Computed values

wurtzite AlN with Ca on 16.7% of the cation sites and Hf on 16.7% of the cation sites, (0001) film at -1% biaxial strain, one quasi-random Al32Ca8Hf8N48 cell by LDA (remark: the same calculation in r2SCAN+rVV10 missed its lab check) => high-frequency relative permittivity ε∞ perpendicular to c 5.37, ε∞ (E ∥ c) 5.57
wz-GaN:Ca,Hf with 16.7% Ca and 16.7% Hf as percentages of all cation sites, (0001) film at +2% biaxial strain, one quasi-random Ga32Ca8Hf8N48 cell by r2SCAN (remark: the same calculation in r2SCAN+rVV10 missed its lab check) => high-frequency relative permittivity ε∞ perpendicular to c 5.86, ε∞ (E ∥ c) 5.93
w-ZnO:Mg with Mg at 16.7% of cation sites, (0001) film at +2% biaxial strain, one quasi-random Zn40Mg8O48 cell by r²SCAN+rVV10 (remark: this method missed its lab check) => high-frequency relative permittivity ε∞ perpendicular to c 4.01, ε∞ (E ∥ c) 4.03
wz-AlN:Mg,Ti with 16.7% Mg and 16.7% Ti as percentages of all cation sites, (0001) film at -3% biaxial strain, one quasi-random Al32Mg8Ti8N48 cell by r2SCAN (remark: the same calculation in r2SCAN+rVV10 missed its lab check) => high-frequency relative permittivity ε∞ perpendicular to c 4.91, ε∞ (E ∥ c) 5.19
wurtzite GaN with Sc on 50% of the cation sites, stress-free, one quasi-random Ga24Sc24N48 cell by PBEsol (remark: the same calculation in r2SCAN+rVV10 missed its lab check) => high-frequency relative permittivity ε∞ perpendicular to c 6.39, ε∞ (E ∥ c) 6.72
wz-GaN:Zn,Si with 16.7% Zn and 16.7% Si as percentages of all cation sites, stress-free, one quasi-random Ga32Zn8Si8N48 cell by r²SCAN+rVV10 (remark: this method missed its lab check) => high-frequency relative permittivity ε∞ perpendicular to c 5.30, ε∞ (E ∥ c) 5.48
wz-GaN:Ca,Zr with 25% Ca and 25% Zr as percentages of all cation sites, stress-free, one quasi-random Ga24Ca12Zr12N48 cell by r²SCAN+rVV10 (remark: this method missed its lab check) => high-frequency relative permittivity ε∞ perpendicular to c 6.00, ε∞ (E ∥ c) 6.10
wz-AlN:Zn,Zr with 8.33% Zn and 8.33% Zr as percentages of all cation sites, stress-free, one quasi-random Al40Zn4Zr4N48 cell by LDA (remark: the same calculation in r2SCAN+rVV10 missed its lab check) => high-frequency relative permittivity ε∞ perpendicular to c 5.04, ε∞ (E ∥ c) 5.36
wz-GaN:Zn,Hf with 8.33% Zn and 8.33% Hf as percentages of all cation sites, (0001) film at 0% biaxial strain, one quasi-random Ga40Zn4Hf4N48 cell by PBEsol (remark: the same calculation in r2SCAN+rVV10 missed its lab check) => high-frequency relative permittivity ε∞ perpendicular to c 6.18, ε∞ (E ∥ c) 6.45
wurtzite GaN:Si with 12.5% cation-site substitution and 4.17% of cation sites vacant for charge compensation, stress-free, one quasi-random Ga40Si6N48 cell by PBEsol (remark: the same calculation in r2SCAN+rVV10 missed its lab check) => high-frequency relative permittivity ε∞ perpendicular to c 5.61, ε∞ (E ∥ c) 5.80
wurtzite-type AlN containing O at 6.25% of anion sites and charge-balancing cation vacancies at 2.08% of cation sites, (0001) film at +2% biaxial strain, Al47N45O3 cell by r²SCAN+rVV10 (remark: this method missed its lab check) => high-frequency relative permittivity ε∞ perpendicular to c 4.14, ε∞ (E ∥ c) 4.28
wurtzite GaN:Ti with 18.8% cation-site substitution and 6.25% of cation sites vacant for charge compensation, stress-free, one quasi-random Ga36Ti9N48 cell by r²SCAN+rVV10 (remark: this method missed its lab check) => high-frequency relative permittivity ε∞ perpendicular to c 5.78, ε∞ (E ∥ c) 6.02
wurtzite GaN with Zn on 16.7% of the cation sites and Hf on 16.7% of the cation sites, (0001) film at 0% biaxial strain, one quasi-random Ga32Zn8Hf8N48 cell by PBEsol (remark: the same calculation in r2SCAN+rVV10 missed its lab check) => high-frequency relative permittivity ε∞ perpendicular to c 6.49, ε∞ (E ∥ c) 6.73
wz-GaN:Zn,Ta with 16.7% Zn and 8.33% Ta as percentages of all cation sites, stress-free, one quasi-random Ga36Zn8Ta4N48 cell by r²SCAN+rVV10 (remark: this method missed its lab check) => high-frequency relative permittivity ε∞ perpendicular to c 5.80, ε∞ (E ∥ c) 6.01